Crystal  Space group  Theory  B0 [GPa]  measured
half-Heusler TiCoSb  F-43m  optB88-vdW  142  -
hexagonal close-packed Ru  -  HSEsol  391  bulk modulus 320.8 GPa (298 K, isothermal)